Formula & Space group & Case & Theory & Remark & Result \\
\hline
Na$_{2}$H$_{3}$CO$_{4}$F & #11 & - & HSE06@PBE & - & theoretical minimum direct band gap 7.208 eV \\
Al1 Ga2 P3 & #156 & P3m1 order with 17% unlike pairs & HSE06@PBE & - & theoretical energy band gap 2.2 eV \\
Mg1 O2 Sn1 & #187 & - & MACE-MPA-0 (machine-learned potential) & doubtful: the cell is unstable against strain in DFT & c$_{11}$ 85.87 GPa; c$_{12}$ 91.99 GPa; c$_{13}$ 44.63 GPa; c$_{33}$ 94.26 GPa; c$_{44}$ 19.57 GPa \\
magnesite (magnesium carbonate) & - & - & HSE06 & - & theoretical minimum direct band gap 7.660 eV \\
Ge2 Sc2 Te5 & #164 & +0.8% biaxial strain in the (10-10) plane & LDA & - & E(ε) − E(0) 0.875 meV per atom; ⟨σ$_{∥}$⟩ (tension positive) 0.632 GPa \\
Br4 Hg1 Mg1 & - & sheet & r2SCAN & - & heat of formation -1.2 eV/atom \\
barium manganese arsenide & #139 & - & PBE & not the ground state & magnetization M 0.8 Bohr magnetons per atom \\
famatinite Cu$_{3}$SbS$_{4}$ & - & - & LDA & - & density of states within about 0.2 eV of the Fermi energy 0.265 states/eV per atom \\